DFT results

r²SCAN run on Si2V in No. 180, He at a vacancy trap on the V sublattice, He next to 10 Si and 4 V finished: lowest of the three local vibrational mode energies of He (host atoms fixed) = 69 meV, energy quantum of the second-highest of the three localised helium vibrations with the host held fixed = 77 meV, highest vibrational mode energy ħω of He (host atoms fixed) = 78 meV